[PBEsol] Ti3O (space group P312), +2% biaxial strain in the (0001) plane: electronic density of states near the Fermi level (within about 0.4 eV) = 0.665 states/eV per atom, energy relative to the unstrained structure = 10.57 meV atom⁻¹, ⟨σ∥⟩ (tension positive) = 6.212 GPa
[PBE] Li3Fe3NbO8 (space group R-3m), +0.75% [0001] uniaxial strain (remark: doubtful): electronic density of states near the Fermi level (within about 0.4 eV) = 0.328 states/eV per atom, spin polarisation of the electronic states near the Fermi level = -76.11 %
[PBE] PdMoS4 (space group Imma): electronic density of states near the Fermi level (within about 0.4 eV) = 0.588 states/eV per atom
[RPBE] TiVO4 (space group P2): electronic density of states near the Fermi level (within about 0.4 eV) = 0.299 states/eV per atom, maximum spin magnetic moment on a single atom = 0.708 Bohr magnetons
[PBEsol] Al5InN4As2 (space group Cm), +1.2% uniaxial strain along [001]: electronic density of states near the Fermi level (within about 0.4 eV) = 0.048 states/eV per atom, energy relative to the unstrained structure = 0.514 meV atom⁻¹, stress along the uniaxial loading direction (positive for tension) = 0.922 GPa
[rVV10] NbZr2W3N6 (space group P3m1): electronic density of states near the Fermi level (within about 0.4 eV) = 0.481 states/eV per atom
[PBE] Al4ZrC4 (space group P-3m1), -2% [1-100] uniaxial strain: electronic density of states near the Fermi level (within about 0.4 eV) = 0.118 states/eV per atom, energy relative to the unstrained structure = 4.615 meV atom⁻¹, stress along the uniaxial loading direction (positive for tension) = -6.104 GPa
[PBEsol] TaB2 (space group P6_3/mmc), fixed WB2 cell: electronic density of states near the Fermi level (within about 0.4 eV) = 0.103 states/eV per atom
[PBE] TiMn2 (space group P63/mmc), -1.2% biaxial strain in the (0001) plane: electronic density of states near the Fermi level (within about 0.4 eV) = 1.238 states/eV per atom, spin polarisation of the electronic states near the Fermi level = 7.90 %, maximum spin magnetic moment on a single atom = 0.762 Bohr magnetons, energy relative to the unstrained structure = 3.998 meV atom⁻¹, ⟨σ∥⟩ (tension positive) = -4.280 GPa
[PBE+D3(BJ)] W3SnSSe7 (space group P3m1), -0.8% biaxial strain in the (0001) plane: electronic density of states near the Fermi level (within about 0.4 eV) = 0.167 states/eV per atom, energy relative to the unstrained structure = 1.607 meV atom⁻¹, ⟨σ∥⟩ (tension positive) = -1.680 GPa
[r2SCAN] CrMoN2 (space group P-3m1), P-3m1 ordered phase, 62% dissimilar pairs (remark: doubtful: the cells may differ in a second way, such as a distortion that only some of them made, so their differences needn't come from the stated change): electronic density of states near the Fermi level (within about 0.4 eV) = 0.564 states/eV per atom
[PBEsol] Nb8CN7 (space group C2/m), -0.5% [100] uniaxial strain: electronic density of states near the Fermi level (within about 0.4 eV) = 0.271 states/eV per atom, energy relative to the unstrained structure = 0.468 meV atom⁻¹, stress along the uniaxial loading direction (positive for tension) = -2.500 GPa